- loss of one F atom from adsorbed MoF₆ to the Mo(110) surface, leaving MoF₅* and F*, at a boron precoverage of 23.2 atoms per nm², periodic surface cell of 1.12 square nanometres: harmonic transition-state theory on optB88-vdW//rev-vdW-DF2 (remark: the same calculation in rev-vdW-DF2 missed its lab check on clean surfaces' barriers; a ligand has nearly left the adsorbed molecule; only an estimate, as no saddle converged; may be too fast, as any rise to the separated fragments isn't counted) log10 of the backward rate constant in s⁻¹ (300 °C, per site at unit coverages) -0.2